DFT results

Q: What does GGA-PBEsol give for a single Sb adatom at a B step (with a triangular microfacet) of Rh(111) (remark: the same calculation in r2SCAN+rVV10 missed its lab check on barriers)?
A: The E_a for hopping on the upper terrace is 0.235 eV, the step-edge diffusion barrier (hopping along the step's foot) is 0.643 eV, the hopping barrier for interlayer transport down the step, measured from the upper-edge site is 0.705 eV, the E_ES (hopping), descent saddle relative to terrace saddle is 0.572 eV, the activation energy for step descent via the exchange mechanism, starting at the upper edge is 0.548 eV and the step-edge (Ehrlich–Schwoebel) barrier for interlayer exchange, descent saddle minus terrace saddle is 0.415 eV.